{"formula": "LaNiRhSn2", "sg": "P4/nmm", "case": "neutral Rh vacancy, 30-atom cell", "xc": "HISS", "density of states within about 0.4 eV of the Fermi level [states/eV per atom]": 0.383}
{"formula": "Ba₂GaTe₄", "sg": "P2₁/m", "xc": "r2SCAN", "remark": "doubtful: the k-mesh, or the interpolation on it, may be too coarse", "density of states within about 0.4 eV of the Fermi level [states/eV per atom]": 0.031}
{"formula": "Nb₃CN₂", "sg": "P6̄m2", "case": "substitutional F on the N site (F_N) (site 2 of 3), 1 of 16 replaced", "xc": "HISS", "density of states within about 0.4 eV of the Fermi level [states/eV per atom]": 0.251}
{"formula": "Ti₃Se₄", "sg": "P6₃/m", "case": "substitutional Rh on the Ti site (Rh_Ti), 1 of 12 replaced", "xc": "GFN1-xTB (tight binding)", "density of states within about 0.4 eV of the Fermi level [states/eV per atom]": 2.643}
{"formula": "HfZrAu₂Ge₄", "sg": "P4mm", "case": "substitutional Ga on the Ge site (Ga_Ge) (next to 4 Au and 4 Hf), 1 of 16 replaced", "xc": "r²SCAN+SOC", "density of states within about 0.4 eV of the Fermi level [states/eV per atom]": 0.414}
{"formula": "MnFe₃B₄", "sg": "Pmm2", "xc": "r2SCAN", "density of states within about 0.4 eV of the Fermi level [states/eV per atom]": 0.420, "spin polarisation near the Fermi level [%]": -32.57, "largest spin moment on one atom [μB]": 2.499}
{"formula": "Zr₂V₃Ir", "sg": "R3̄m", "case": "substitutional Pt on the Ir site (Pt_Ir), 25% Pt doping", "xc": "MGGAC", "remark": "doubtful: the average over energy may be far from the value at the Fermi level itself, and can even change the other way", "density of states within about 0.4 eV of the Fermi level [states/eV per atom]": 0.747}
{"formula": "Sc₄Au₂AgGa", "sg": "R3̄m", "case": "neutral Ag vacancy (V_Ag), 32-atom supercell", "xc": "PBEsol", "density of states within about 0.4 eV of the Fermi level [states/eV per atom]": 0.933}
{"formula": "TiTaNb₂N₄", "sg": "P4mm", "xc": "r²SCAN+SOC", "density of states within about 0.4 eV of the Fermi level [states/eV per atom]": 0.422}
{"formula": "La₂Au₄GaSi₃", "sg": "P4̄m2", "case": "substitutional Ge on the Si site (Ge_Si) (4-fold site), 1 of 12 replaced", "xc": "PBEsol", "density of states within about 0.4 eV of the Fermi level [states/eV per atom]": 0.358}
{"formula": "La3Pd2Ag", "sg": "R-3c", "xc": "GAM", "density of states within about 0.4 eV of the Fermi level [states/eV per atom]": 1.287}
{"formula": "Ti₃VSi₈", "sg": "C2", "case": "substitutional Al on the Si site (Al_Si) (site 5 of 6), 1 of 24 replaced", "xc": "r2SCAN", "density of states within about 0.4 eV of the Fermi level [states/eV per atom]": 0.316}
{"formula": "MgYRh₂SnSi", "sg": "C2/m", "xc": "BEEF-vdW", "density of states within about 0.4 eV of the Fermi level [states/eV per atom]": 0.482}
{"formula": "Ta4WRu3", "sg": "I4/mmm", "case": "Nb substituting for Ta, 1 in 16", "xc": "PBEsol", "density of states within about 0.4 eV of the Fermi level [states/eV per atom]": 0.865}
{"formula": "Ti₁₀NiSnSb₄", "sg": "C2", "case": "neutral Ni-on-Ti antisite defect (Ni_Ti) (15-fold site), 32-atom supercell", "xc": "PBEsol", "density of states within about 0.4 eV of the Fermi level [states/eV per atom]": 1.022}
{"formula": "Ti₃NTe", "sg": "Cmcm", "case": "neutral Te-on-Ti antisite defect (Te_Ti) (site 1 of 2), 30-atom supercell", "xc": "r²SCAN+SOC", "density of states within about 0.4 eV of the Fermi level [states/eV per atom]": 0.628}
{"formula": "Sn₂Ge₅C", "sg": "Pm", "xc": "r2SCAN", "density of states within about 0.4 eV of the Fermi level [states/eV per atom]": 0.136}
{"formula": "full-Heusler MnCo₂Sn", "case": "substitutional Pt on the Sn site (Pt_Sn), 1 of 8 replaced", "xc": "r2SCAN", "density of states within about 0.4 eV of the Fermi level [states/eV per atom]": 0.488, "spin polarisation near the Fermi level [%]": -3.90, "net spin moment of the cell [μB]": 46.17, "largest spin moment on one atom [μB]": 3.517}
{"formula": "Tl₅Te₃", "sg": "I4/mcm", "xc": "LAK", "density of states within about 0.4 eV of the Fermi level [states/eV per atom]": 0.390}
{"formula": "Au8Ag3Ga2", "sg": "Cmmm", "xc": "r²SCAN-L", "density of states within about 0.4 eV of the Fermi level [states/eV per atom]": 0.313}
{"formula": "ZrCo₄Au", "sg": "F4̄3m", "case": "neutral Au vacancy (V_Au), 24-atom supercell", "xc": "HSE12", "density of states within about 0.4 eV of the Fermi level [states/eV per atom]": 0.275, "spin polarisation near the Fermi level [%]": 3.72, "largest spin moment on one atom [μB]": 2.079}
{"formula": "Sc₆As₃PS₂", "sg": "P1̄", "case": "substitutional Se on the S site (Se_S), 1 of 6 replaced", "xc": "mBEEF", "density of states within about 0.4 eV of the Fermi level [states/eV per atom]": 0.300}
{"formula": "NbAu₂", "sg": "P6/mmm", "xc": "optB88-vdW", "density of states within about 0.4 eV of the Fermi level [states/eV per atom]": 0.388}
{"formula": "Zr₃TaC₂N₂", "sg": "R3̄m", "xc": "PBEsol", "density of states within about 0.4 eV of the Fermi level [states/eV per atom]": 0.297}